First-principles data

gaseous WCp(CO)(NO), name: carbonyl(cyclopentadienyl)(nitrosyl)tungsten / ωB97M-V//ωB97X-D3(BJ) / W 5d share of the extra electron's orbital in the relaxed anion: 54 % / C 2p share of the extra electron's orbital in the relaxed anion: 26 % / O 2p share of the extra electron's orbital in the relaxed anion: 16 % / root-mean-square radius of the extra electron's orbital in the relaxed anion: 1.8 Å
CH₂CCH₂* dissociation to CH₂CCH* + H* on the IrAl(110) surface exposing both Al and Ir / harmonic transition-state theory on RPBE//rev-vdW-DF2 / log10 of the forward rate constant in s⁻¹ (200 °C): 8.4 / log10 of the forward rate constant in s⁻¹ (300 °C): 9.2 / log10 of the forward rate constant in s⁻¹ (400 °C): 9.8 / log10 of the backward rate constant in s⁻¹ (300 °C, per site at unit coverages): 1.5 / log10 of the reaction probability per collision from the gas (300 °C): -2.0
2H-WSe₂ (P6₃/mmc), Sc incorporated on the W sublattice / DD-RSH-CAM (remark: less sure for a partly filled d or f shell; a charge may not be stable; this method missed its lab check) / transition level above valence band (-2/-3): 1.46 eV / transition level below conduction band (-2/-3): 0.05 eV
4H-SiC (P63mc), vacancy of C next to a vacancy of Si, 4H polytype, charge -1, spin 1/2, on the quasi-cubic site of C and the quasi-cubic site of Si, about Cs symmetry, nucleus: Si with 4 C at 1.80 to 1.92 Å, 4.84 Å from the atom with the most spin, mean of 2 alike / r2SCAN on HSE06 geometries / net spin on the atom (in its Voronoi cell): 0.005 electrons